First-principles data

With r2SCAN+U, we obtain for monoclinic Na2GaCrO4 (space group P2/m, No. 10) a Bader volume averaged over Na sites of 7.5 Å^3, a Bader volume averaged over Ga sites of 7.2 Å^3, a Bader volume averaged over Cr sites of 7.8 Å^3 and a Bader volume averaged over O sites of 12.9 Å^3.
With r²SCAN, we obtain for rhombohedral SrZrF6 (space group R-3m, No. 166) an occupation n_4d per Zr atom of 1.5, a band center ε_4d − E_VBM of occupied Zr states of -2.75 eV, an occupation n_2p per F atom of 5.6 and a band center ε_2p − E_VBM of occupied F states of -1.64 eV.